Calculated properties

transition-state theory on HSE06-D3(BJ)//r2SCAN+rVV10 predicts that the ligand transfer F* + AlCl3 → Cl* + AlFCl2, which hands Cl to the added Al atom (originally bonded to 5 F) on alpha-AlF3 (01-12) slab with one surplus AlF3 formula unit on the surface (1.92 nm² surface cell) (remark: r2SCAN+rVV10 missed its lab check on barriers; a higher saddle may lie on the way; a lower path may exist; the barrier may be largely the molecule's release from another site; the products lie above the transition state) has a log10 k_ads→TS (s⁻¹) at 150 °C, adsorbed state as reactant of -8.6, a log10 k_ads→TS (s⁻¹) at 250 °C, adsorbed state as reactant of -4.3 and a log10 k_ads→TS (s⁻¹) at 350 °C, adsorbed state as reactant of -1.4.
transition-state theory on r2SCAN+rVV10 predicts that the reaction O-Fe(iPr-amd)* + H2O + H2O → O-Fe(OH)* + HiPr-amd + H2O (co-reactant's ligand exchange; following O-H* + Fe(iPr-amd)2 → O-Fe(iPr-amd)* + HiPr-amd; the grafted Fe is bonded to one O and one OH of the surface; iPr-amd = N,N'-diisopropylacetamidinato) on α-cristobalite SiO2(101) with 4.9 single silanols per nm² (1.63 nm² cell) (remark: this method missed its lab check on barriers; the products lie above the transition state) has a log10 k_ads→TS (k in s⁻¹) at 100 °C of 10.7, a log10 k_ads→TS (k in s⁻¹) at 200 °C of 10.9, a log10 k_ads→TS (k in s⁻¹) at 300 °C of 11.1 and a log10 k_ads→TS (k in s⁻¹) at 400 °C of 11.2.
transition-state theory on rev-vdW-DF2//r2SCAN+rVV10 gives the etch step (*Si)GeCl3 + Cl(g) → *Si• + GeCl4(g) (Cl• breaking the last Ge-Si back bond, from the Ge side; once the site has reacted with 2 Cl2) on Si0.5Ge0.5(100)-(2×1), with one Cl on each dimer atom (initial bond lengths at one Ge site: Ge–Cl 2.17, 2.18, 2.19 Å, Ge–Si 2.53 Å, cell area 1.22 nm²) (remark: r2SCAN+rVV10 missed its lab check on barriers; a lower path may exist; includes the strain of a crowded layer; one random arrangement of the alloy; semilocal DFT tends to lower or remove radicals' barriers) a log10 k_ads→TS (s⁻¹) at 25 °C, adsorbed state as reactant of 7.6, a log10 k_ads→TS (s⁻¹) at 250 °C, adsorbed state as reactant of 9.6 and a log10 k_ads→TS (s⁻¹) at 600 °C, adsorbed state as reactant of 10.7.
transition-state theory on RPBE//r2SCAN+rVV10 predicts that the reaction O-H* + O-ZnEt* → (O)2Zn* + C2H6 (later ligand exchange; following O-H* + ZnEt2 → O-ZnEt* + C2H6; the grafted Zn is bonded to two O and one OH of the surface) on hydroxylated monoclinic HfO2(001), with 7.6 bridging OH per nm² (1.06 nm² cell) (remark: r2SCAN+rVV10 missed its lab check on barriers) has a decadic logarithm of the unimolecular rate constant in s⁻¹ for barrier crossing at 100 °C of -9.7, a decadic logarithm of the unimolecular rate constant in s⁻¹ for barrier crossing at 200 °C of -5.0, a decadic logarithm of the unimolecular rate constant in s⁻¹ for barrier crossing at 300 °C of -1.9 and a decadic logarithm of the unimolecular rate constant in s⁻¹ for barrier crossing at 400 °C of 0.2.
transition-state theory on rev-vdW-DF2//r2SCAN+rVV10 gives the reaction F* + H* → HF(g) (recombinative desorption) at facing atoms of two dimer rows (Si-F and Si-H) on Si(001) 2x1 (rest of the surface covered with H) (2.36 nm² supercell) (remark: r2SCAN+rVV10 missed its lab check on barriers) a decadic logarithm of the unimolecular rate constant in s⁻¹ for barrier crossing at 400 °C of -8.6, a decadic logarithm of the unimolecular rate constant in s⁻¹ for barrier crossing at 600 °C of -3.5, a decadic logarithm of the unimolecular rate constant in s⁻¹ for barrier crossing at 800 °C of -0.3 and a decadic logarithm of the unimolecular rate constant in s⁻¹ for barrier crossing at 1000 °C of 1.9.
transition-state theory on r2SCAN+rVV10 predicts that the reaction O-H* + SiH(NMe2)3 → O-SiH(NMe2)2* + HNMe2 (first ligand exchange) on chlorinated α-Al2O3(0001), with 5.1 terminal Cl and 5.1 bridging OH per nm² (1.37 nm² cell) (remark: this method missed its lab check on barriers) has a log10(k/s⁻¹) from an intermediate at 100 °C of -25.8, a log10(k/s⁻¹) from an intermediate at 200 °C of -17.6, a log10(k/s⁻¹) from an intermediate at 300 °C of -12.2 and a log10(k/s⁻¹) from an intermediate at 400 °C of -8.4.
transition-state theory on rev-vdW-DF2//r2SCAN+rVV10 gives the reaction N-ZrCl2(NH2)* + NH3 → N-ZrCl(NH2)2* + HCl (co-reactant's ligand exchange; following N-H* + ZrCl4 → N-ZrCl3* + HCl and then N-ZrCl3* + NH3 → N-ZrCl2(NH2)* + HCl; the grafted Zr is bonded to one N and three NH2 of the surface) on β-phase Si3N4(0001) at coverages of 6.0 NH2 nm⁻² and 6.0 NH nm⁻² (1.50 nm² supercell) (remark: r2SCAN+rVV10 missed its lab check on barriers; the products lie above the transition state) a log10 surface reaction rate constant (s⁻¹, from the adsorbed state, 300 °C) of 3.0 and a log10 surface reaction rate constant (s⁻¹, from the adsorbed state, 400 °C) of 4.2.
transition-state theory on r2SCAN+rVV10 gives the reaction Ge-H* + TiCl4 → Ge-TiCl3* + HCl (ligand exchange on a hydrogen-ended surface) on H-passivated Ge(111), one H per top Ge (1.25 nm² surface cell) (remark: not checked against measurements) a log10 k_ads→TS (k in s⁻¹) at 300 °C of -1.3 and a log10 k_ads→TS (k in s⁻¹) at 400 °C of 0.7.
transition-state theory on r2SCAN+rVV10 gives the reaction CH3* + H* → CH4(g) (recombinative desorption) at two bonded surface atoms (In-CH3 and P-H) on otherwise clean 2×2-reconstructed InP(111)A (1.80 nm² surface cell) (remark: this method missed its lab check on barriers; a higher saddle may lie on the way) a common logarithm of the reaction rate constant over the barrier (s⁻¹) at T = 400 °C of 1.0, a common logarithm of the reaction rate constant over the barrier (s⁻¹) at T = 550 °C of 3.2 and a common logarithm of the reaction rate constant over the barrier (s⁻¹) at T = 700 °C of 4.7.
transition-state theory on r2SCAN+rVV10 predicts that the reaction Ti(NMe2)4 → Ti(NMe2)3* + NMe2* (dissociative adsorption) on bare Ir(111) (1.02 nm² cell) (remark: this method missed its lab check on barriers; crowded by its periodic images; the saddle may be that of another motion) has a log10 k_ads→TS (k in s⁻¹) at 100 °C of 3.8, a log10 k_ads→TS (k in s⁻¹) at 200 °C of 5.9, a log10 k_ads→TS (k in s⁻¹) at 300 °C of 7.3 and a log10 k_ads→TS (k in s⁻¹) at 400 °C of 8.3.
transition-state theory on rev-vdW-DF2//r2SCAN+rVV10 predicts that the ligand transfer O* + SOCl2 → O-SOCl* + Cl*, which hands Cl to a top La atom (originally bonded to 6 O) on La2O3(0001) (hexagonal, bare surface) (1.20 nm² surface cell) (remark: not checked against measurements; a lower path may exist) has a log10 k_ads→TS (s⁻¹) at 150 °C, adsorbed state as reactant of 11.7, a log10 k_ads→TS (s⁻¹) at 250 °C, adsorbed state as reactant of 11.8 and a log10 k_ads→TS (s⁻¹) at 350 °C, adsorbed state as reactant of 11.9.
transition-state theory on RPBE//r2SCAN+rVV10 gives the reaction ZnEt* → Zn* + Et* (further dissociation; following ZnEt2 → ZnEt* + Et*; the grafted Zn is bonded to three Rh of the surface) on bare Rh(111) (0.99 nm² cell) (remark: not checked against measurements; its electronic state is in doubt; r2SCAN+rVV10's magnetism here may be an artefact) a common logarithm of the reaction rate constant over the barrier (s⁻¹) at T = 100 °C of 0.9, a common logarithm of the reaction rate constant over the barrier (s⁻¹) at T = 200 °C of 3.1, a common logarithm of the reaction rate constant over the barrier (s⁻¹) at T = 300 °C of 4.6 and a common logarithm of the reaction rate constant over the barrier (s⁻¹) at T = 400 °C of 5.6.